HgPbSe2 in P4/mmm, on the lattice of HgPbS2 by PBE+D3(BJ) => DOS near E_F (about ±0.2 eV) 0.219 states/eV per atom, average electron speed at the Fermi level 8.138 10⁵ m/s
ordered Hf0.5Zr0.5Ni3 in P-6m2 by LDA (VWN) => DOS near E_F (about ±0.2 eV) 0.255 states/eV per atom